With transition-state theory on ωB97M-V//r2SCAN+rVV10, we obtain for the reaction C4H11O3Si* + H2 → Si(nBu)(OH)3 + H* at a full inhibitor layer of butyltrihydroxysilane (bound by Si(nBu)(OH)3 + OH* → SiC4H11O3* + H2O; 3.6 per nm²) on amorphous Al₂O₃ surface with an OH density of 7.2 nm⁻² (1.11 nm² slab cell, gas phase at 10 Pa) (remark: r2SCAN+rVV10 missed its lab check on layers' densities and losses; one patch of a glass that a learned potential made; the slab has a lower form) a log₁₀ of the net reaction rate per surface site (s⁻¹) at 150 °C, side reactions ignored of -26.6, a log₁₀ of the net reaction rate per surface site (s⁻¹) at 250 °C, side reactions ignored of -21.2, a log₁₀ of the net reaction rate per surface site (s⁻¹) at 350 °C, side reactions ignored of -17.5 and a log₁₀ of the net reaction rate per surface site (s⁻¹) at 450 °C, side reactions ignored of -14.8. Calculations on the reaction Co(CO)2* + H2 → CoH(CO)2* + H* (with that H on an atom that held the fragment) on TiN(111), with a full layer of O in the places of the next N, and H on one O in three, carrying the product of O-H* + CoCp(CO)2 → O-Co(CO)2* + CpH (0.93 nm² cell, gas at 10 Pa) with transition-state theory on optB88-vdW//r2SCAN+rVV10 (remark: not checked against measurements; includes a rearrangement of the surface; the precursor's own reaction is doubtful; the product can fall back, so it assumes a further step that takes 1 s; with estimated vibrations) yield a log₁₀ of the net reaction rate per surface site (s⁻¹) at 150 °C, side reactions ignored of -17.3, a log₁₀ of the net reaction rate per surface site (s⁻¹) at 250 °C, side reactions ignored of -16.2, a log₁₀ of the net reaction rate per surface site (s⁻¹) at 350 °C, side reactions ignored of -15.4 and a log₁₀ of the net reaction rate per surface site (s⁻¹) at 450 °C, side reactions ignored of -14.9.